When ordered TlCl0.5Br0.5 (P4/mmm) is calculated with GGA-PBEsol, the C13 is 8.33 GPa, the C33 is 50.08 GPa and the C44 is 3.07 GPa. When BiSnCa6N2 (Fm-3m) is calculated with LDA, the isotropic Poisson ratio (VRH) is 0.193, the speed of sound (longitudinal, polycrystalline) is 5.246 km/s, the transverse elastic wave velocity in the polycrystal is 3.235 km/s and the Debye temperature Θ_D from the average sound velocity is 378.5 K.